DFT results

* NaYTe4O10 (space group #133): r2SCAN0 theoretical smallest valence-to-conduction band separation at the same k-point 5.70 eV
* EuMg2Sb2 (space group P-3m1), on the r2SCAN+rVV10 structure: LC-ωPBE theoretical bandgap energy 4.88 eV